Crystal; Space group; System; Method; Remark; Result
wurtzite zinc oxide; P6_3mc; vacancy on the Zn sublattice adjacent to a N atom occupying an O lattice site (V_Zn–N_O), charge -2, spin 1/2, about Cs symmetry, nucleus: O with 3 Zn at 1.88 Å, 3.64 Å from the atom with the most spin; r2SCAN on HSE06 geometries; in a test radical the isotropic part was over 25% off the all-electron value; "isotropic ¹⁷O hyperfine coupling a -1.46 MHz; axial ¹⁷O hyperfine coupling b (A∥ = a + 2b) -1.08 MHz"
alpha-quartz SiO2; P3221; Al on Si's site, charge +1, spin 1, about C2 symmetry, nucleus: O with 1 Si at 1.60 Å and 1 Al at 1.67 Å, 2.79 Å from the atom with the most spin, mean of 2 alike; DFT-HSE06; HSE06, which gave the structure, may spread the hole too far; "isotropic ¹⁷O hyperfine coupling a -4.17 MHz; axial ¹⁷O hyperfine coupling b (A∥ = a + 2b) -5.94 MHz; quadrupole coupling eQVzz/h of ¹⁷O -3.08 MHz; field-gradient asymmetry η 0.64; net spin on the atom (in its Voronoi cell) 0.111 electrons; net s spin on the atom (in its PAW sphere) 0.002 electrons"
monoclinic zirconia; P2_1/c; N atom occupying an O lattice site (N_O), charge +2, spin 1/2, on the O site with 3 Zr at a mean 2.09 Å, about C1 symmetry, nucleus: O with 1 N at 1.38 Å and 3 Zr at 2.29 to 2.30 Å, 1.38 Å from the atom with the most spin; DD-PBE0 on HSE06 geometries; -; "isotropic ¹⁷O hyperfine coupling a -12.1 MHz; axial ¹⁷O hyperfine coupling b (A∥ = a + 2b) -23.4 MHz; quadrupole coupling eQVzz/h of ¹⁷O -11.3 MHz; net spin on the atom (in its Voronoi cell) 0.129 electrons"
alpha-alumina; R-3c; vacancy on the Al sublattice adjacent to a C atom occupying an Al lattice site (V_Al–C_Al), charge -1, spin 1/2, about C1 symmetry, nucleus: O with 3 Al at 1.87 to 1.94 Å, with the most spin; r2SCAN on HSE06 geometries; in a test radical the isotropic part was over 25% off the all-electron value; "isotropic ¹⁷O hyperfine coupling a -87.0 MHz; axial ¹⁷O hyperfine coupling b (A∥ = a + 2b) -105 MHz"
cubic yttrium oxide; -; vacancy on the Y sublattice (V_Y), charge 0, spin 1/2, on the Y site with 6 O at a mean 2.28 Å, about C2 symmetry, nucleus: O with 4 Y at 2.29 to 2.31 Å, 2.87 Å from the atom with the most spin, mean of 2 alike; r2SCAN on HSE06 geometries; in a test radical the isotropic part was over 25% off the all-electron value; "isotropic ¹⁷O hyperfine coupling a -4.91 MHz; axial ¹⁷O hyperfine coupling b (A∥ = a + 2b) -4.27 MHz"
HfZrO4; Pc; Al on Hf's site, polar orthorhombic phase, Hf and Zr in alternate (001) planes, charge 0, spin 1/2, about C1 symmetry, nucleus: O with 2 Hf at 2.01 to 2.23 Å and 1 Zr at 2.17 Å, 2.67 Å from the atom with the most spin; DFT-HSE06; a lower, rearranged state exists; "isotropic ¹⁷O hyperfine coupling a -11.2 MHz; axial ¹⁷O hyperfine coupling b (A∥ = a + 2b) -9.71 MHz; quadrupole coupling eQVzz/h of ¹⁷O 1.76 MHz; field-gradient asymmetry η 0.56; net spin on the atom (in its Voronoi cell) 0.054 electrons; net s spin on the atom (in its PAW sphere) 0.002 electrons"
monoclinic hafnium oxide; -; Mo atom occupying a Hf lattice site (Mo_Hf), charge -2, spin 1, about C1 symmetry, nucleus: O with 2 Hf at 1.98 to 2.07 Å and 1 Mo at 2.17 Å, 2.17 Å from the atom with the most spin; PBEsol on HSE06 geometries; this charge is never the stable one; "isotropic ¹⁷O hyperfine coupling a 2.72 MHz; axial ¹⁷O hyperfine coupling b (A∥ = a + 2b) -1.25 MHz; quadrupole coupling eQVzz/h of ¹⁷O -1.90 MHz; net spin on the atom (in its Voronoi cell) 0.033 electrons"
c-indium oxide; -; Ni atom occupying an In lattice site (Ni_In), charge 0, spin 1/2, on the In site with 6 O at a mean 2.18 Å, about Ci symmetry, nucleus: O with 1 Ni at 1.96 Å and 3 In at 2.20 to 2.27 Å, 1.96 Å from the atom with the most spin, mean of 2 alike; DD-PBE0 on HSE06 geometries; -; "isotropic ¹⁷O hyperfine coupling a -8.57 MHz; axial ¹⁷O hyperfine coupling b (A∥ = a + 2b) 4.82 MHz; quadrupole coupling eQVzz/h of ¹⁷O -4.65 MHz; net spin on the atom (in its Voronoi cell) -0.038 electrons"
β-Ga2O3; C2/m; Cu on Ga's site, charge 0, spin 1, on the Ga site with 6 O at a mean 2.00 Å, about Cs symmetry, nucleus: O with 3 Ga at 1.87 to 2.08 Å and 1 Cu at 1.98 Å, 1.98 Å from the atom with the most spin; r2SCAN on HSE06 geometries; in a test radical the isotropic part was over 25% off the all-electron value; "isotropic ¹⁷O hyperfine coupling a -28.0 MHz; axial ¹⁷O hyperfine coupling b (A∥ = a + 2b) -13.5 MHz"
InGaZnO4; P2/m; vacancy of Ga next to a vacancy of O, Ga and Zn ordered in rows, charge 0, spin 1/2, on the O site with 2 Ga and 2 Zn at a mean 1.99 Å, about C1 symmetry, nucleus: O with 2 Ga at 1.88 to 2.17 Å and 2 Zn at 1.99 to 2.00 Å, 2.55 Å from the atom with the most spin; DFT-HSE06; -; "isotropic ¹⁷O hyperfine coupling a -22.3 MHz; axial ¹⁷O hyperfine coupling b (A∥ = a + 2b) -13.5 MHz; net spin on the atom (in its Voronoi cell) 0.075 electrons; net s spin on the atom (in its PAW sphere) 0.003 electrons; net p spin on the atom (in its PAW sphere) 0.068 electrons"
anatase TiO2; I41/amd; N on O's site next to interstitial H, charge +1, spin 1/2, about Cs symmetry, nucleus: O with 3 Ti at 1.92 to 1.99 Å, 2.61 Å from the atom with the most spin, mean of 2 alike; PBEsol on HSE06 geometries; this charge is never the stable one; "isotropic ¹⁷O hyperfine coupling a -0.87 MHz; axial ¹⁷O hyperfine coupling b (A∥ = a + 2b) -2.34 MHz; quadrupole coupling eQVzz/h of ¹⁷O -0.90 MHz; net spin on the atom (in its Voronoi cell) 0.013 electrons"
hafnium silicate (HfSiO4); I4_1/amd; Al atom occupying a Si lattice site (Al_Si), charge +1, spin 1, about C2 symmetry, nucleus: O with 1 Al at 1.79 Å and 2 Hf at 2.19 to 2.36 Å, with the most spin, mean of 2 alike; PBEsol on HSE06 geometries; "a lower, rearranged state exists; not a gapped ground state in this method"; "isotropic ¹⁷O hyperfine coupling a -8.87 MHz; axial ¹⁷O hyperfine coupling b (A∥ = a + 2b) -31.8 MHz; quadrupole coupling eQVzz/h of ¹⁷O -5.91 MHz; net spin on the atom (in its Voronoi cell) 0.494 electrons"